At the optB88-vdW//rev-vdW-DF2 level, the reaction 3 NiSi(s) + Ni(PF3)4(g) → 2/3 Ni5P4(s) + 2/3 NiP2(s) + 3 SiF4(g) (remark: this method missed its lab check, putting depositions too far uphill) shows an electronic reaction energy of -9.22 eV, a reaction free energy with each gas at 1 bar (200 °C) of -10.45 eV, a reaction free energy with each gas at 1 bar (300 °C) of -10.69 eV and a reaction free energy with each gas at 1 bar (400 °C) of -10.91 eV.
According to RPBE//rev-vdW-DF2, the reaction Ni(Cp)* → Ni* + (Cp)* on Al/Ni-terminated NiAl(110) precovered with 2.4 Ni(Cp) per nm² (surface cell area 1.64 nm²) (remark: this method puts whole depositions too far uphill) has a reaction energy (each species adsorbed separately) of 1.07 eV.
At the scalar-relativistic r2SCAN level, an isolated neutral Ne–Os atom pair (lowest-energy state found, ratio of the interatomic potential to the unscreened nuclear repulsion) (remark: not checked against measurements; lacks spin-orbit coupling, which matters here) shows a screening function (1.5 Å apart) of 0.00121, a screening function (1.6 Å apart) of 0.000869, a screening function (1.8 Å apart) of 0.000432, a screening function (2 Å apart) of 0.000214, a screening function (2.2 Å apart) of 0.000108 and a screening function (2.4 Å apart) of 5.43e-05.
According to r2SCAN+rVV10//rev-vdW-DF2, the reaction CH3O* → HCHO* + H* on Al/Ir-terminated IrAl(110) (remark: not checked against measurements) has a reaction energy (each species adsorbed separately) of -0.05 eV.
According to ωB97M-V//ωB97X-D3(BJ), the gas-phase dissociative electron attachment e⁻ + In(dmae) → In + dmae⁻ (dmae: 2-dimethylaminoethoxo) (remark: not checked against measurements) has a thermochemical threshold energy at 0 K of 2.06 eV.
At the ωB97M-V/C-PCM//B3LYP-D4 level, the aqueous cleavage of the Si-N bond of Si(NH2)2F-NHSiH3 (a cluster model of silicon nitride) by HF (4 further explicit waters, etchant at 1 mol/L, associative path) (remark: this method missed its lab check) shows a Gibbs energy of the reactant complex relative to the separated reactants (25 °C) of 20.7 kJ/mol, a Gibbs energy of the first transition state relative to the separated reactants (Si-F forms, 25 °C) of 31.6 kJ/mol, a Gibbs energy of the first intermediate relative to the separated reactants (adduct, 25 °C) of -41.7 kJ/mol, a Gibbs energy of the second transition state relative to the separated reactants (Si-O forms, 25 °C) of 15.4 kJ/mol, a Gibbs energy of the second intermediate relative to the separated reactants (adduct, 25 °C) of 5.8 kJ/mol and a Gibbs energy of the third transition state relative to the separated reactants (2 H transfers, 25 °C) of 20.2 kJ/mol.
At the RPBE ΔSCF on r2SCAN+rVV10 geometries level, a Cl atom (in Cl2Si; bonded to Si; one of 2 alike) of reacted SiH2Cl2 (split into Cl2Si (on Co) and 2 × H (on Co)) on clean Co(0001) (surface concentration Γ = 1.19 nm⁻²) (remark: its lab check passed, but had no case like this; other products may be lower) shows a core-level Cl 2p3/2 binding energy (from the Fermi level, calibrated to one measured line) of 199.02 eV.
At the RPBE on rescaled r2SCAN geometries level, a free-standing 1.75 nm thick (0001) film of MoP (space group P-6m2) (11 atomic layers, both faces Mo-terminated, with 5.5 O atoms/nm² adsorbed in an ordered layer on the top face) shows a density of states at the Fermi level (per atom of the conductor) of 0.485 states/(eV atom).
At the HSE06-D3(BJ)//r2SCAN+rVV10 level, the reaction SiH2CH3* + H* → SiH2* + CH4(g) (elimination from an adsorbed fragment; the group's CH3 leaves with the other site's H) at the two atoms of one dimer (Ge-SiH2CH3 and Ge-H) on otherwise H-covered Si(001)-2×1 (2.36 nm² cell) (remark: not checked against measurements; the path's product lies well above the lowest) shows a reaction energy (to the separated products) of 1.77 eV, a reaction energy (to the adsorbed products, before desorption) of 1.63 eV and a desorption energy of the gaseous product of 0.14 eV.
At the LAK on r2SCAN geometries level, Cd-substituted GaAs (F-43m, 3.7% Cd occupancy on the Ga site, 8.1×10²⁰ cm⁻³) (regularly spaced neutral dopants, constrained to the pristine r2SCAN cell, no SO coupling) (remark: the same calculation in HSE06 missed its lab check) shows a rise of the absorption edge (undoped host with as many holes in rigid bands) of 0.454 eV, an optical effective mass (undoped host with as many holes in rigid bands) of 0.431 m_e and a unscreened plasma energy (undoped host with as many holes in rigid bands) of 1.61 eV.
At the r2SCAN ΔSCF on r2SCAN+rVV10 geometries level, a C atom (in C2H5Zn; bonded to 2 H, C and Zn) of the adsorbed product of the step O-SiMe3* + ZnEt2 → O-ZnEt* + SiMe3Et (earlier: SiMe3(NMe2) binds at O-H and loses NMe2 as HNMe2) on α-cristobalite SiO2(101) with 4.9 single silanols per nm² (coverage 0.61 per nm²) (remark: its lab check passed, but had no case like this; the product may have lower forms) shows a core-level C 1s binding energy (from the vacuum level of the adsorbate-free surface, calibrated to one measured line) of 289.69 eV.
At the PBE0-D3(BJ)//ωB97X-D3(BJ) level, the gas-phase dissociative electron attachment e⁻ + RhCp(CO)(PMe3) → Rh(CO)(PMe3) + Cp⁻ (remark: not checked against measurements) shows a thermochemical threshold energy at 0 K of 1.95 eV.
According to binary-encounter-Bethe (BEB) theory on Hartree-Fock orbitals with an ωB97M-V threshold, gaseous SiH3(NiPr2) (name: (diisopropylamino)silane (DIPAS)) (remark: not checked against measurements) has a total electron-impact ionization cross section at 70 eV of 21.9 Å², a total electron-impact ionization cross section at 100 eV of 21.3 Å², a total electron-impact ionization cross section at 200 eV of 16.8 Å², a total electron-impact ionization cross section at 500 eV of 9.77 Å² and a total electron-impact ionization cross section at 1000 eV of 5.90 Å².
According to scalar-relativistic ωB97M-V, an isolated neutral Li–Ca atom pair (lowest-energy state found, with respect to the isolated atoms) (remark: not checked against measurements) has an interaction energy (1.3 Å apart) of 9.022 eV, an interaction energy (1.4 Å apart) of 6.774 eV, an interaction energy (1.5 Å apart) of 5.274 eV, an interaction energy (1.6 Å apart) of 4.236 eV, an interaction energy (1.8 Å apart) of 2.892 eV and an interaction energy (2 Å apart) of 2.006 eV.
At the r2SCAN-D4/SMD//B3LYP-D4 level, bond-breaking attack by water, assisted by H2NCH2CH2NH2, on the Si–O bond of the low-k SiOCH model cluster Si(CH3)3–OSiH3 in the aqueous phase (3 additional explicit H₂O, etchant at 1 mol L⁻¹, associative reaction path) (remark: this method missed its lab check) shows a Gibbs energy of the reactant complex relative to the separated reactants (25 °C) of 22.8 kJ/mol, a Gibbs energy of the first transition state relative to the separated reactants (Si-O forms and H transfer, 25 °C) of 85.0 kJ/mol, a Gibbs energy of the intermediate relative to the separated reactants (adduct, 25 °C) of 81.1 kJ/mol, a Gibbs energy of the second transition state relative to the separated reactants (Si-O breaks, 25 °C) of 85.3 kJ/mol and a Gibbs energy of the product complex relative to the separated reactants (25 °C) of 19.6 kJ/mol.
According to r²SCAN, H(i) migration in zincblende BN (path: the lowest for long-range travel, charge +1) (remark: not checked against measurements) has a lowest principal value of the saddle's elastic dipole less the ground state's orientation average (positive if it expands the crystal) of -6.8 eV, a middle principal value of the saddle's elastic dipole less the ground state's orientation average (positive if it expands the crystal) of -4.0 eV and a highest principal value of the saddle's elastic dipole less the ground state's orientation average (positive if it expands the crystal) of -1.3 eV.
At the HSE06 on r2SCAN geometries level, an O atom (bonded to 1 In and 3 Zn; 3.65 Å from the defect) at an O vacancy (charge 0; the missing O was bonded to 4 Zn; nearest metals Zn at 1.7 Å, Zn at 1.9 Å, Zn at 2.1 Å, Zn at 2.8 Å and Zn at 2.9 Å) in amorphous In-Zn mixed oxide with a molar In-to-Zn ratio of 1:5 (remark: such values missed their lab check; a learned potential made the glass; it may ionize in a larger cell) shows a quadrupole coupling C_Q of ¹⁷O of 4.29 MHz.
At the r2SCAN ΔSCF on r2SCAN+rVV10 geometries level, an N atom (bonded to C and N, and to Ru of the surface) of intact adsorbed 1,2,4-triazole on 1 ML H(fcc)/Ru(0001) (surface concentration Γ = 0.99 nm⁻²) (remark: not checked against measurements) shows a core-level N 1s binding-energy shift (relative to N bonded to C and N in gaseous triazole, after adding the adsorbate-free surface's work function) of -0.87 eV, an initial-state part of the N 1s shift (relative to N bonded to C and N in gaseous triazole, after adding the adsorbate-free surface's work function) of 1.85 eV and a final-state (screening) part of the N 1s shift (relative to N bonded to C and N in gaseous triazole, after adding the adsorbate-free surface's work function) of -2.72 eV.
At the rev-vdW-DF2//r2SCAN+rVV10 level, the reaction Ge-H* + InMe3 → Ge-InMe2* + CH4 (ligand exchange on a hydrogen-ended surface) on Ge(100)-(2×1), with one H on each dimer atom (1.28 nm² cell) (remark: not checked against measurements) shows an adsorption energy before reaction (negative if bound) of -0.47 eV, a reaction energy (from the separated reactants to the separated products) of -1.48 eV, a reaction energy (from the separated reactants to the adsorbed products, before desorption) of -1.59 eV and a desorption energy of the gaseous product of 0.12 eV.
According to ωB97M-V//ωB97X-D3(BJ), gaseous Ru(OAc) (name: (acetato)ruthenium) (remark: not checked against measurements) has a vertical ionization energy of 7.97 eV, an adiabatic ionization energy of 7.38 eV and an adiabatic electron affinity of 0.86 eV.
At the transition-state theory on r2SCAN+rVV10 level, the reaction N-H* + Ru(cymene)(chd) → N-Ru(cymene)(chd·H)* (Ru(cymene)(chd) = (1,3-cyclohexadiene)(p-cymene)ruthenium) at a full inhibitor layer of acetic acid (bound by AcOH + NH2* → C2H3O2* + NH3; 4.3 per nm²), less one molecule per cell, on a-Si3N4 surface bearing 4.3 NH2 groups and 4.3 NH groups per nm² (in-plane cell area 1.16 nm², pressure of the gas 10 Pa) (remark: not checked against measurements; a spectator ligand has slipped on or left its metal; an unconfirmed saddle; its edge-sharing tetrahedra may be unusually reactive; one patch of a glass that a learned potential made; the product can fall back, so it assumes a further step that takes 1 s; the slab has a lower form; with estimated vibrations) shows a log10 of the net rate per site in s⁻¹, ignoring competing reactions (150 °C) of -18.0, a log10 of the net rate per site in s⁻¹, ignoring competing reactions (250 °C) of -17.4 and a log10 of the net rate per site in s⁻¹, ignoring competing reactions (350 °C) of -17.0.
According to RPBE, migration of the S(N)–Vac(N) pair in rocksalt TiN (path: the lowest for long-range travel) (remark: a rival form or path lies close; not checked against measurements) has a migration volume (positive if pressure raises the barrier) of 3.4 Å³, a slope of the migration barrier with tensile biaxial strain in the (001) plane (minimum over orientations) of -313 meV/%, a slope of the migration barrier with tensile biaxial strain in the (001) plane (maximum over orientations) of 27 meV/%, a slope of the migration barrier with tensile strain under uniaxial stress along [100] (minimum over orientations) of -128 meV/% and a slope of the migration barrier with tensile strain under uniaxial stress along [100] (maximum over orientations) of 150 meV/%.
At the optB88-vdW//rev-vdW-DF2 level, CH3NC(CH3)NCH2 adsorbed on the Rh(111) surface (remark: the same calculation in rev-vdW-DF2 missed its lab check) shows an adsorption energy (negative if bound) of -3.00 eV and a formation energy (against CH4(g), NH3(g) and H2(g)) of 3.03 eV.
According to r2SCAN+rVV10, the clean (100) surface of MgO following HF adsorption to a coverage of 5.7 molecules/nm² (1.41 nm² surface cell) (remark: a rebuilt layer, which a real surface needn't reach; from a provisional projection) has a mean H-O ICOHP (added H bonded to 1 O) of -9.50 eV and a mean H-O bond order ICOBI (added H bonded to 1 O) of 0.80.